Computed values

Task: estimate the DFT-PBEsol result for Li5ZrSc4 in P4/mmm.
Answer: bulk modulus B_0 41 GPa

Task: estimate the DFT (r2SCAN) result for WSi3C4 in R3m.
Answer: density of states N(E) averaged over approximately E_F ± 0.2 eV 0.205 states/eV per atom

Q: What does DFT-PBEsol give for PdNi3Mn in I4mm?
A: The V/N is 11.7 Å³ per atom.

Q: What does DFT-PBEsol give for Ag2Cr3TaS8 in R-3m (spins 120° order)?
A: The mean nearest-neighbour distance is 2.395 Å.